Simulation summary

[PET-OMAD-S (machine-learned potential)] Hg3Se2Te2Zn (#25): shear modulus (Hill average) = 14.24 GPa, Young's modulus (Hill average) = 38.80 GPa, Poisson's ratio (Hill average) = 0.362, longitudinal speed of sound in a polycrystal = 2.963 km/s, transverse speed of sound in a polycrystal = 1.378 km/s, elastic Debye temperature = 148.9 K
[SevenNet-0 (machine-learned potential)] CoIrTi4 (#123): shear modulus (Hill average) = 44.33 GPa, Young's modulus (Hill average) = 123.1 GPa, elastic constant C11 = 235.4 GPa, elastic constant C12 = 161.7 GPa, elastic constant C13 = 158.4 GPa, elastic constant C33 = 227.2 GPa
[PET-OMat-S (machine-learned potential)] CCa2Fe2Ga2 (#12): shear modulus (Hill average) = 23.93 GPa, Young's modulus (Hill average) = 63.32 GPa, Poisson's ratio (Hill average) = 0.323, longitudinal speed of sound in a polycrystal = 4.431 km/s, transverse speed of sound in a polycrystal = 2.266 km/s, elastic Debye temperature = 291.2 K
[DFT-PBEsol] Hg2MnPN4 (Fmm2): shear modulus (Hill average) = 51.92 GPa, Young's modulus (Hill average) = 140.5 GPa, highest zone-centre vibration of the computed cell = 838.4 cm⁻¹, largest spin moment on one atom = 3.179 μB, Poisson's ratio (Hill average) = 0.353, longitudinal speed of sound in a polycrystal = 5.060 km/s
[SevenNet-0 (machine-learned potential)] MgRhCo2C (P4/mmm): shear modulus (Hill average) = 59.94 GPa, Young's modulus (Hill average) = 160.6 GPa, elastic constant C11 = 271.9 GPa, elastic constant C12 = 108.7 GPa, elastic constant C13 = 101.3 GPa, elastic constant C33 = 340.7 GPa
[DFT-r2SCAN] ordered Cd0.5Hg0.5Se (#115): shear modulus (Hill average) = 14.23 GPa, Young's modulus (Hill average) = 39.06 GPa, elastic constant C11 = 75.28 GPa, elastic constant C12 = 32.61 GPa, elastic constant C13 = 45.81 GPa, elastic constant C33 = 61.04 GPa
[DFT-PBEsol] magnesium orthogermanate (#122): shear modulus (Hill average) = 34.12 GPa, Young's modulus (Hill average) = 87.16 GPa, elastic constant C11 = 89.00 GPa, elastic constant C12 = 66.57 GPa, elastic constant C13 = 44.10 GPa; vs experimental value: Mg2GeO4 (spinel, Fd-3m): shear modulus = 110 GPa (single crystal, 298 K)
[MACE-MPA-0 (machine-learned potential)] EuNi4Sb2 (#136): shear modulus (Hill average) = 35.42 GPa, Young's modulus (Hill average) = 95.00 GPa, energy relative to the R-3m structure = -1.08 meV/atom, Poisson's ratio (Hill average) = 0.341, longitudinal speed of sound in a polycrystal = 4.081 km/s, transverse speed of sound in a polycrystal = 2.004 km/s